Calculated properties

* beta-MoSi2 in P6222, Pt substituting for Si, 1 in 18: WC (remark: doubtful: it includes the strain energy of another functional's geometry) substitutional energy 0.89 eV
* WVS3Se in P3m1, trigonal, I atom occupying a S lattice site (site 1 of 6), substituted fraction x = 1/18: PET-OMat-S (machine-learned potential) (remark: doubtful: it includes the strain energy of another functional's geometry) substitutional energy 1.82 eV
* SrTcO3 in C2/m, monoclinic, Ga atom occupying a Tc lattice site, substituted fraction x = 1/6: PBEsol (remark: doubtful: the cell isn't fully relaxed) substitutional energy 1.61 eV
* GeSi2 in P2/m, Sn substituting for Si (next to 2 Ge and 2 Si), 1 in 16: r2SCAN substitutional energy 0.64 eV
* Rb2LaBiSe4 in P2/m, monoclinic, Zn atom occupying a Bi lattice site, substituted fraction x = 1/4: HSE06 substitutional energy 1.25 eV
* BeLa3AlS7 in P63, hexagonal, Te atom occupying a S lattice site (site 1 of 3), substituted fraction x = 1/28: HSE06 (remark: doubtful: it includes the strain energy of another functional's geometry) substitutional energy 1.55 eV
* Sc2InS4 in I41/amd, tetragonal, O atom occupying a S lattice site, substituted fraction x = 1/16: MACE-MPA-0 (machine-learned potential) substitutional energy -2.74 eV
* Sr4Mg3 in Cmmm, orthorhombic, Ag atom occupying a Mg lattice site, substituted fraction x = 1/12: HSE06 substitutional energy 0.02 eV
* ScCuSnSe2Te in Cmcm, orthorhombic, In atom occupying a Sn lattice site, substituted fraction x = 1/6: HSE06 substitutional energy 0.01 eV
* MgLa2Zn4Si3 in C222, orthorhombic, Li atom occupying a Zn lattice site (site 1 of 3), substituted fraction x = 1/12: PBEsol substitutional energy -0.49 eV
* Sc4AsSb3 in Cmmm, orthorhombic, Se atom occupying an As lattice site, substituted fraction x = 1/4: PET-OMat-S (machine-learned potential) substitutional energy -0.76 eV
* FeIr2 in P-3m1, Ru substituting for Fe, 1 in 9: HSE06 substitutional energy 0.19 eV
* K2SrThSe4 in P2/m, monoclinic, Ce atom occupying a Th lattice site, substituted fraction x = 1/4: optB86b-vdW (remark: doubtful: it includes the strain energy of another functional's geometry) substitutional energy 0.56 eV
* Zn3Si3WO12 in R3, Hg substituting for Zn, 1 in 6: PBEsol substitutional energy 2.48 eV
* InGa2Al4N7 in R3m, rhombohedral, S atom occupying a N lattice site (site 5 of 7), substituted fraction x = 1/21: PBEsol substitutional energy 2.21 eV
* Pd5Al3 in Pbam, orthorhombic, Sn atom occupying a Pd lattice site (next to 6 Al and 7 Pd), substituted fraction x = 1/20: r2SCAN substitutional energy 2.25 eV
* Cu2ZnGeTe4 in I-4, tetragonal, Sc atom occupying a Cu lattice site (site 2 of 2), substituted fraction x = 1/8: HSE06 substitutional energy -0.79 eV
* beta-tungsten monoboride, Ti atom occupying a W lattice site, substituted fraction x = 1/14: MACE-MPA-0 (machine-learned potential) substitutional energy -2.10 eV
* 6H-BaFeO3 in P63/mmc, hexagonal, Rh atom occupying a Fe lattice site (site 1 of 2), substituted fraction x = 1/6: mBEEF (remark: doubtful: it includes the strain energy of another functional's geometry) substitutional energy 2.28 eV
* LuCuO2 in R-3m, Zr substituting for Lu, 1 in 7: HSE06 (remark: doubtful: it includes the strain energy of another functional's geometry) substitutional energy 1.93 eV
* ZrTaNb4N6 in P3m1, trigonal, W atom occupying a Nb lattice site (site 4 of 4), substituted fraction x = 1/16: PET-OMAD-S (machine-learned potential) substitutional energy 2.20 eV
* Nb3In in Pm-3n, Re substituting for In, 1 in 8: HSE06 (remark: doubtful) substitutional energy -1.23 eV
* PtPd3Te8 in C2/m, monoclinic, Br atom occupying a Te lattice site (site 2 of 3), substituted fraction x = 1/24: r2SCAN substitutional energy -0.06 eV
* Zr2WMo3 in R-3m, rhombohedral, Ti atom occupying a W lattice site, substituted fraction x = 1/4: mBEEF (remark: doubtful: it includes the strain energy of another functional's geometry) substitutional energy 0.01 eV